Simulation summary

crystal; symmetry; system; method; remark; result; expt.
Y6PdIn2 intermetallic; #189; +1.2% shear deformation between [1-100] and [11-20]; MACE-MPA-0 (machine-learned potential); -; "strain energy E_s 0.237 meV per atom; shear component of the stress tensor 0.224 GPa"; -
K3NbSe2Te2; #42; -; r²SCAN; -; hole conductivity effective mass (directional harmonic mean) 0.797 m₀; -
TaRh2Co; Ama2; on the lattice of WRh2Co; HSE12; -; computed VBM–CBM gap 0.00 eV; -
Sn2Cd2SeTe3; #139; -; PET-OMAD-S (machine-learned potential); -; "elastic constant C44 13.88 GPa; polycrystalline Poisson's ratio ν (Hill average) 0.299; longitudinal sound velocity v_l (polycrystalline) 3.339 km s⁻¹; transverse acoustic velocity v_T in polycrystalline form 1.789 km s⁻¹; Debye temperature from elastic wave velocities 196.7 K"; -
CClN; #59; under 1.5 GPa pressure; r²SCAN; doubtful; hole conductivity effective mass (directional harmonic mean) 3.759 m₀; -
lanthanum boride (LaB6); #221; with the lattice vectors of CaB6; GGA-PBEsol; -; "polycrystalline Poisson's ratio ν (Hill average) 0.206; longitudinal sound velocity v_l (polycrystalline) 8.650 km s⁻¹; transverse acoustic velocity v_T in polycrystalline form 5.266 km s⁻¹; Debye temperature from elastic wave velocities 802.9 K"; unstrained LaB6 (Pm-3m): Poisson's ratio 0.2, Debye temperature 404 K (298 K, from elastic constants, derived from measured elastic constants)
Ba2Pt2Au2BiAsP2; #99; -; MACE-MPA-0 (machine-learned potential); -; "polycrystalline shear modulus in the Voigt-Reuss-Hill approximation 28.37 GPa; Hill Young's modulus E_H 75.82 GPa; polycrystalline Poisson's ratio ν (Hill average) 0.336; longitudinal sound velocity v_l (polycrystalline) 3.352 km s⁻¹; transverse acoustic velocity v_T in polycrystalline form 1.665 km s⁻¹; Debye temperature from elastic wave velocities 196.2 K"; -
Au2HgSiSe4; Pmn21; -; TPSS; doubtful; hole conductivity effective mass (directional harmonic mean) 0.741 m₀; -
MnAl2B2; P4/mbm; -; HSE; -; net spin moment 0.53 μB per atom; -
Mg6SnSiNF; F-43m; -; optB88-vdW; -; atomic volume 17.0 Å³/atom; -
sodium rhenium fluoride (Na2ReF6); #164; -; LDA; -; largest single-site spin moment (m_max) 2.414 μ_B; -
RuNiCu intermetallic; #44; -; TPSS; -; "mean density of states in a window of roughly ±0.2 eV centred on E_F 1.470 states/eV per atom; average band velocity magnitude at E_F 2.058 10⁵ m/s"; -
calcium strontium niobium oxide (Ca3SrNb2O9); #164; -; GGA-PBEsol; -; atomic volume 14.8 Å³/atom; -
Rh6Pt; C2/m; -; HSE; -; atomic volume 13.7 Å³/atom; -
TlInAl2Po4; P4/mcc; -; BEEF-vdW; doubtful: it includes the strain energy of another functional's geometry; configurational energy (I422 ordering taken as zero) -0.333 meV per atom; -
BaLuTe2H; #123; with the lattice vectors of BaLuTe2F; DD-PBE0; -; computed direct gap E_g,dir 1.594 eV; -
Sc3NiGa3Ge2; P-62m; -; r²SCAN; -; incompressibility 101 GPa; -
orthorhombic Cu2GeSe3; -; -; rSCAN; -; mean density of states in a window of roughly ±0.2 eV centred on E_F 0.129 states/eV per atom; -
zinc vanadium aluminum oxide (ZnVAlO4); #74; ferromagnetic (110) planes stacked antiferromagnetically; GGA-PBEsol; -; atomic volume 9.9 Å³/atom; -
niobium iron antimonide (Nb6FeSb2); #189; with the lattice vectors of Zr6FeSb2; AM05; -; mean density of states in a window of roughly ±0.2 eV centred on E_F 0.943 states/eV per atom; -
scandium oxide (Sc3O); #167; -; HSE; -; computed VBM–CBM gap 0.00 eV; -
Zn2CrAl3O8; R-3m; -; PBEsol+SOC; -; "largest single-site spin moment (m_max) 2.803 μ_B; maximum absolute site-resolved orbital moment m_orb 0.027 μ_B"; -
manganese fluoride (MnF2); #125; -; r²SCAN; doubtful; hole conductivity effective mass (directional harmonic mean) 5.951 m₀; -
SrMoO3; Imma; +1.5% uniaxial strain along [001]; WC; doubtful; mean density of states in a window of roughly ±0.2 eV centred on E_F 0.393 states/eV per atom; -